DFT results

Formula; Symmetry; System; Method; Remark; Result
CoPdGeSi; P4mm; -; DFT-PBE; doubtful; DOS within ~0.2 eV of EF 0.520 states/eV per atom
TaVF; Cm; (010) surface, 7.6 Å film; DFT (LDA); -; DOS within ~0.2 eV of EF 0.663 states/eV per atom
Ni₃CoB₂; Fmm2; (110)-oriented surface, thickness t = 7.3 Å; DFT-PBE; -; "DOS within ~0.2 eV of EF 0.900 states/eV per atom; spin polarization ratio near the Fermi energy -31.82 %; maximum spin magnetic moment on a single atom 1.122 μB"
NbHfC₂; Pmmn; -; DFT-PBE; -; DOS within ~0.2 eV of EF 0.315 states/eV per atom
MoFeCuMg; P4mm; (110) surface, 7.5 Å film; DFT-PBEsol; -; "DOS within ~0.2 eV of EF 0.764 states/eV per atom; spin polarization ratio near the Fermi energy -27.54 %; maximum spin magnetic moment on a single atom 2.665 μB"
Si₂CGe; P3m1; (11-20)-oriented surface, thickness t = 8.6 Å; DFT (LDA); -; DOS within ~0.2 eV of EF 0.183 states/eV per atom
Sn₅Ba; P6/mmm; -; r²SCAN+rVV10; doubtful; DOS within ~0.2 eV of EF 0.389 states/eV per atom
Fe; Fm-3m; (001) surface, 18.7 Å film; DFT (LDA); doubtful; DOS within ~0.2 eV of EF 1.768 states/eV per atom